DFT results

Q: What does DD-PBE0 on HSE06 geometries give for a manganese dopant on a silicon site in β-Si3N4 (charge 0, spin 3/2, about Cs symmetry, nucleus: N with 2 Si at 1.72 Å and 1 Mn at 1.83 Å, 1.83 Å from the atom with the most spin)?
A: The a_iso(¹⁴N) is -4.56 MHz, the axial part b of the ¹⁴N hyperfine interaction (A∥ = a_iso + 2b) is 2.02 MHz, the quadrupolar coupling constant CQ for nitrogen-14 is -2.76 MHz and the spin density integrated over the atom's Voronoi cell is -0.001 electrons.

Task: estimate the r2SCAN on HSE06 geometries result for the nitrogen-vacancy pair (N_O–Vac_O) in rutile GeO2 (charge +2, spin 1/2, about C2v symmetry, nucleus: N with 3 Ge at 1.86 to 2.11 Å, part of the defect and with the most spin) (remark: in a test radical the isotropic part was over 25% off the all-electron value).
Answer: a_iso(¹⁴N) 63.8 MHz and axial part b of the ¹⁴N hyperfine interaction (A∥ = a_iso + 2b) 42.6 MHz

Q: What does HSE give for the iron-vacancy pair (Fe_Ga–Vac_Ga) in hexagonal GaN (charge -2, spin 3, about C1 symmetry, nucleus: N with 3 Ga at 1.92 to 1.93 Å, 3.88 Å from the atom with the most spin)?
A: The a_iso(¹⁴N) is 6.27 MHz, the axial part b of the ¹⁴N hyperfine interaction (A∥ = a_iso + 2b) is 6.47 MHz, the quadrupolar coupling constant CQ for nitrogen-14 is 4.16 MHz, the quadrupolar asymmetry parameter ηQ is 0.03, the spin density integrated over the atom's Voronoi cell is 0.853 electrons and the Ns↑ − Ns↓ in the atom's PAW sphere is 0.024 electrons.

Q: What does PBEsol on HSE06 geometries give for the nitrogen-hydrogen pair (N_O–H_i) in Si2N2O [Cmc21] (charge +1, spin 1/2, about Cs symmetry, nucleus: N with 3 Si at 1.70 to 1.74 Å, 2.74 Å from the atom with the most spin, mean of 2 alike)?
A: The a_iso(¹⁴N) is 0.78 MHz, the axial part b of the ¹⁴N hyperfine interaction (A∥ = a_iso + 2b) is 2.97 MHz, the quadrupolar coupling constant CQ for nitrogen-14 is -1.62 MHz and the spin density integrated over the atom's Voronoi cell is 0.057 electrons.

Task: estimate the HSE result for N on O's site in InGaZnO4 [P2/m] (Ga and Zn ordered in rows, charge 0, spin 1/2, on the O site with 2 Ga and 2 Zn at a mean 2.03 Å, about Cs symmetry, nucleus: N with 2 Ga at 1.92 Å and 1 Zn at 1.98 Å, part of the defect and with the most spin).
Answer: a_iso(¹⁴N) 31.1 MHz, axial part b of the ¹⁴N hyperfine interaction (A∥ = a_iso + 2b) 39.1 MHz, quadrupolar coupling constant CQ for nitrogen-14 4.54 MHz, quadrupolar asymmetry parameter ηQ 0.26, spin density integrated over the atom's Voronoi cell 0.843 electrons and Ns↑ − Ns↓ in the atom's PAW sphere 0.022 electrons

Task: estimate the HSE result for a boron vacancy defect in h-BN [P63/mmc] (at the measured lattice, charge -1, spin 1, about D3h symmetry, nucleus: N with 3 B at 1.44 to 1.47 Å, 2.45 Å from the atom with the most spin, mean of 6 alike).
Answer: a_iso(¹⁴N) 5.13 MHz, axial part b of the ¹⁴N hyperfine interaction (A∥ = a_iso + 2b) 0.88 MHz, quadrupolar coupling constant CQ for nitrogen-14 -0.15 MHz, quadrupolar asymmetry parameter ηQ 0.60, spin density integrated over the atom's Voronoi cell 0.027 electrons and Ns↑ − Ns↓ in the atom's PAW sphere 0.004 electrons

Q: What does r2SCAN on HSE06 geometries give for the nitrogen-nitrogen pair (N_O–N_O) in sapphire (Al2O3) (charge +2, spin 1, about C1 symmetry, nucleus: N with 1 N at 1.28 Å and 3 Al at 2.01 to 2.12 Å, part of the defect, 1.28 Å from the atom with the most spin) (remark: in a test radical the isotropic part was over 25% off the all-electron value)?
A: The a_iso(¹⁴N) is 18.1 MHz and the axial part b of the ¹⁴N hyperfine interaction (A∥ = a_iso + 2b) is -11.0 MHz.

Q: What does DD-PBE0 on HSE06 geometries give for the oxygen-hydrogen pair (O_N–H_i) in w-AlN (charge +1, spin 1/2, about Cs symmetry, nucleus: N with 4 Al at 1.87 to 1.90 Å, 2.33 Å from the atom with the most spin, mean of 2 alike) (remark: this charge is never the stable one)?
A: The a_iso(¹⁴N) is 8.49 MHz, the axial part b of the ¹⁴N hyperfine interaction (A∥ = a_iso + 2b) is 3.43 MHz, the quadrupolar coupling constant CQ for nitrogen-14 is 0.21 MHz and the spin density integrated over the atom's Voronoi cell is 0.061 electrons.

Task: estimate the HSE result for the nitrogen-vacancy pair (N_C–Vac_C) in 3C-SiC [F-43m] (3C polytype, charge 0, spin 1/2, about Cs symmetry, nucleus: N with 3 Si at 1.79 to 1.80 Å, part of the defect, 3.63 Å from the atom with the most spin).
Answer: a_iso(¹⁴N) -2.72 MHz, axial part b of the ¹⁴N hyperfine interaction (A∥ = a_iso + 2b) -0.20 MHz, quadrupolar coupling constant CQ for nitrogen-14 -2.06 MHz, quadrupolar asymmetry parameter ηQ 0.02, spin density integrated over the atom's Voronoi cell -0.006 electrons and Ns↑ − Ns↓ in the atom's PAW sphere -0.001 electrons

Q: What does r2SCAN on HSE06 geometries give for a nitrogen dopant on an oxygen site in monoclinic HfO2 (charge 0, spin 1/2, on the O site with 3 Hf at a mean 2.08 Å, about C1 symmetry, nucleus: N with 3 Hf at 2.10 to 2.18 Å, part of the defect and with the most spin) (remark: this charge is never the stable one; in a test radical the isotropic part was over 25% off the all-electron value)?
A: The a_iso(¹⁴N) is 40.3 MHz and the axial part b of the ¹⁴N hyperfine interaction (A∥ = a_iso + 2b) is 36.0 MHz.

Task: estimate the r2SCAN on HSE06 geometries result for the fluorine-nitrogen pair (F_O–N_O) in beta-Ga2O3 [C2/m] (charge +1, spin 1/2, on the O site with 3 Ga at a mean 1.91 Å and the O site with 3 Ga at a mean 1.87 Å, about C1 symmetry, nucleus: N with 3 Ga at 1.89 to 1.93 Å, part of the defect and with the most spin) (remark: in a test radical the isotropic part was over 25% off the all-electron value).
Answer: a_iso(¹⁴N) 62.1 MHz and axial part b of the ¹⁴N hyperfine interaction (A∥ = a_iso + 2b) 41.3 MHz